Simulation summary

Formula, Space group, System, Theory, Remark, Calculated smallest direct gap [eV], measured
SiGe, P3m1, at 4 GPa, GFN1-xTB (tight binding), doubtful: the gap is so narrow that the bands may be crossed or inverted, 0.320, -
HfSe2 (hafnium diselenide), -, "2D slab, +1% equibiaxial in-plane strain", PBE+SOC, -, 1.202, -
Mg2CdZn2O5, R3m, "uniaxial ε_[0001] = +3%, ε_⊥ = 0", HSE06, -, 1.997, -
CaBaZr2O6, P4/mmm, -, PBE, -, 3.530, -
GaP, R-3m, "+3.6% biaxial strain in the (0001) plane, other dimensions held", PBE, -, 0.677, unstrained GaP (F-43m): smallest direct gap = 2.76 eV (300 K)
LiPSe2, Cc, "+2.4% biaxial strain in the (100) plane, other dimensions held", GW (G0W0@PBE), -, 1.966, -
ZrGe3O8, C222, -, GW (G0W0@PBE), -, 4.176, -
Na2Hf3Cl8, R3m, -, PBE0@PBE, -, 1.742, -
PbTe, -, sheet, GLLB-SC, -, 1.972, -
WSiGe, P3212, uniaxial strain ∥ [0001]: +1.5%, r2SCAN, doubtful: the gap is so narrow that the bands may be crossed or inverted, 0.576, -
1T-tin(IV) selenide, -, -, HSE06@PBE, -, 1.443, "smallest direct gap = 1.62 eV (CdI2 type, single crystal, 300 K, forbidden direct transitions, optical absorption edge)"
W2MoO9, Cmmm, uniaxial strain ∥ [010]: -2.4%, PBE, -, 0.951, -